First-principles data

r²SCAN+rVV10 run on HfRhBi (P63mc), no spin finished: mass density = 12.98 g cm⁻³, cohesive energy of the solid = 5.51 eV/atom, total DOS at the Fermi energy = 0.068 per eV per atom
vdW-DF3-opt2 run on Cs2Cl (P4/nmm) finished: mass density = 2.81 g cm⁻³, ΔE vs. competing phases = 52 meV per atom, total DOS at the Fermi energy = 0.39 per eV per atom